Simulation summary

Q: What does r2SCAN meta-GGA give for Na_C in cubic diamond (carbon) (spin state with total moment 1 μB for defect charge -2 and 0 μB for defect charge -3) (remark: an unsure charge correction; the carrier changes its orbital on the way; such barriers missed their lab check, and real ones can be far lower)?
A: The classical electron capture barrier at charge -2 from the configuration coordinate diagram is 0.00 eV.

Task: estimate the HISS result for Sn on Y's site in cubic Y2O3 in Ia-3 (on the Y site with 6 O neighbours at a mean 2.28 Å, net spin 0 μB at charge -1 and 1 μB at charge -2) (remark: one charge is never the lowest (negative U); such barriers missed their lab check, and real ones can be far lower).
Answer: classical electron capture barrier at charge -1 from the configuration coordinate diagram 0.24 eV

Task: estimate the HSE06 hybrid DFT result for Se_Si–F_i in diamond cubic silicon (spin state with total moment 0 μB for defect charge +1 and 1 μB for defect charge 0) (remark: it has rearranged away from the named sites; depends on the cell's size; from an extrapolated curve; such barriers missed their lab check, and real ones can be far lower).
Answer: classical electron capture barrier at charge +1 from the configuration coordinate diagram 0.03 eV

Q: What does r2SCAN meta-GGA give for F_O–H_i in HZO in Pc (1Hf+2Zr-coordinated O site (mean 2.11 Å), net spin polarization 0 μB in the +2 charge state and 1 μB in the +1 charge state) (remark: one charge is never the lowest (negative U); the pair isn't bound at some charges; from an extrapolated curve; such barriers missed their lab check, and real ones can be far lower)?
A: The classical electron capture barrier at charge +2 from the configuration coordinate diagram is 0.04 eV and the nonradiative electron capture barrier in the Marcus approximation, charge state +2 before capture is 0.08 eV.

Q: What does HISS give for Pt_i in alpha-aluminum oxide in R-3c (net spin moment: 0 μB for charge 0, 1 μB for charge -1, metastable defect configuration for charge 0) (remark: one charge is never the lowest (negative U); one vibration describes it poorly; from an extrapolated curve; such barriers missed their lab check, and real ones can be far lower)?
A: The classical electron capture barrier at charge 0 from the configuration coordinate diagram is 0.05 eV and the nonradiative electron capture barrier in the Marcus approximation, charge state 0 before capture is 0.00 eV.

Task: estimate the HISS result for Re_W in 2H-tungsten diselenide (spin state with total moment 0 μB for defect charge +1 and 1 μB for defect charge 0) (remark: the carrier changes its orbital on the way; from an extrapolated curve; such barriers missed their lab check, and real ones can be far lower).
Answer: classical electron capture barrier at charge +1 from the configuration coordinate diagram 0.08 eV

Task: estimate the DD-r2SCAN result for V_O–V_O in monoclinic hafnia (O sites: CN = 4 to Hf, d_avg = 2.20 Å, and CN = 4 to Hf, d_avg = 2.20 Å, M = 0 μB (q = 0), 1 μB (q = -1), metastable at q = 0) (remark: such barriers missed their lab check, and real ones can be far lower).
Answer: classical electron capture barrier at charge 0 from the configuration coordinate diagram 0.10 eV and nonradiative electron capture barrier in the Marcus approximation, charge state 0 before capture 0.09 eV

Task: estimate the DD-r2SCAN result for Mg_Si–P_Si in alpha-quartz silica in P3221 (spin state with total moment 1 μB for defect charge 0 and 0 μB for defect charge -1) (remark: from an extrapolated curve; such barriers missed their lab check, and real ones can be far lower).
Answer: ΔEb for hole capture, q = -1 (classical, from potential energy curves along the configuration coordinate) 1.45 eV

Q: What does HSE06 hybrid DFT give for F_i–H_i in c-indium(III) oxide (spin state with total moment 1 μB for defect charge +1 and 0 μB for defect charge 0) (remark: the host also self-traps holes; from an extrapolated curve; such barriers missed their lab check, and real ones can be far lower)?
A: The ΔEb for hole capture, q = 0 (classical, from potential energy curves along the configuration coordinate) is 0.08 eV and the hole capture barrier from Marcus theory (initial charge state 0) is 0.10 eV.

Task: estimate the DD-r2SCAN result for Ti on Al's site next to interstitial H in wurtzite AlN in P63mc (net spin 1 μB at charge +1 and 0 μB at charge 0, in a metastable form at charge +1) (remark: one charge is never the lowest (negative U); such barriers missed their lab check, and real ones can be far lower).
Answer: classical electron capture barrier at charge +1 from the configuration coordinate diagram 2.17 eV, ΔEb for hole capture, q = 0 (classical, from potential energy curves along the configuration coordinate) 0.20 eV and hole capture barrier from Marcus theory (initial charge state 0) 0.06 eV

Q: What does DD-r2SCAN give for Bi_Ti in anatase titanium dioxide in I41/amd (spin state with total moment 1 μB for defect charge 0 and 0 μB for defect charge -1) (remark: one charge is never the lowest (negative U); such barriers missed their lab check, and real ones can be far lower)?
A: The classical electron capture barrier at charge 0 from the configuration coordinate diagram is 0.08 eV and the nonradiative electron capture barrier in the Marcus approximation, charge state 0 before capture is 0.08 eV.

Task: estimate the DD-r2SCAN result for Si_Ga–H_i in wurtzite gallium nitride in P63mc (spin state with total moment 1 μB for defect charge +1 and 0 μB for defect charge 0) (remark: one charge is never the lowest (negative U); the pair isn't bound at some charges; from an extrapolated curve; such barriers missed their lab check, and real ones can be far lower).
Answer: ΔEb for hole capture, q = 0 (classical, from potential energy curves along the configuration coordinate) 0.06 eV

Task: estimate the DD-r2SCAN result for Ni_Zr in monoclinic zirconium dioxide in P21/c (spin state with total moment 2 μB for defect charge -2 and 1 μB for defect charge -3) (remark: the carrier changes its orbital on the way; one vibration describes it poorly; such barriers missed their lab check, and real ones can be far lower).
Answer: classical electron capture barrier at charge -2 from the configuration coordinate diagram 0.49 eV

Task: estimate the DD-r2SCAN result for vanadium (V, which isn't a vacancy) on Al's site in rhombohedral LaAlO3 in R-3c (net spin 1 μB at charge +1 and 2 μB at charge 0) (remark: the carrier changes its orbital on the way; from an extrapolated curve; such barriers missed their lab check, and real ones can be far lower).
Answer: classical electron capture barrier at charge +1 from the configuration coordinate diagram 1.14 eV and ΔEb for hole capture, q = 0 (classical, from potential energy curves along the configuration coordinate) 0.85 eV

Q: What does r2SCAN meta-GGA give for Ta_In in zinc-blende indium phosphide (spin state with total moment 1 μB for defect charge +1 and 2 μB for defect charge 0) (remark: such barriers missed their lab check, and real ones can be far lower)?
A: The classical electron capture barrier at charge +1 from the configuration coordinate diagram is 0.09 eV, the nonradiative electron capture barrier in the Marcus approximation, charge state +1 before capture is 0.09 eV and the hole capture barrier from Marcus theory (initial charge state 0) is 0.82 eV.

Q: What does HSE06 hybrid DFT give for Mo_Ga in monoclinic gallium(III) oxide (Ga site, CN = 6 (O), d_avg = 2.00 Å, M = 1 μB (q = +2), 2 μB (q = +1)) (remark: the host also self-traps holes; such barriers missed their lab check, and real ones can be far lower)?
A: The ΔEb for hole capture, q = +1 (classical, from potential energy curves along the configuration coordinate) is 0.33 eV and the hole capture barrier from Marcus theory (initial charge state +1) is 0.29 eV.